Calculated properties

We ran DFT (PBEsol) on CdFeTe$_2$ [P$\bar{4}$m2] (biaxially strained by +1% in the (001) plane) and found that its largest spin moment on one atom is 3.131 μB.
When NbVO$_4$ [Cmmm] is calculated with DFT (PBE) (remark: not the ground state), the largest spin moment on one atom is 1.320 μB.
We ran DFT (r2SCAN) on Li$_2$WCo$_3$O$_8$ [Cc] and found that its largest spin moment on one atom is 2.900 μB.
When Co$_3$O$_4$ [Fd$\bar{3}$m] is calculated with AM05, the largest spin moment on one atom is 2.118 μB. As measured, it has an ordered moment of 3.25 μB (for Co, 4.2 K, Co2+ site).